Computed values

Within SCAN+rVV10, hexagonal Hf4ZnAlO2 in P-6m2 (remark: doubtful: it includes the strain energy of another functional's geometry) is found to have an energy of formation of -1.38 eV per atom.
HfMoGe4 in C2/m was studied in DFT (PBEsol), where its energy of formation equals -0.32 eV per atom.